- N2O adsorbed on Ru(0001) with a precoverage of 2.9 CH2CHCH2 nm⁻², A = 1.02 nm²: rev-vdW-DF2 shortest N–Ru bond length between adsorbate and surface 2.00 Å, shortest O–Ru bond length between adsorbate and surface 2.10 Å, N–N bond distance in the adsorbate 1.37 Å, adsorbate N–O bond length 1.39 Å